A neutral S atom on C's site in 4H-SiC(000-1):H surface (0.98 nm² supercell) was studied in r2SCAN+rVV10 (remark: the dopant has lost some of that site's bonds), where its Hirshfeld charge of the S atom (in the top atomic layer) equals -0.12 e.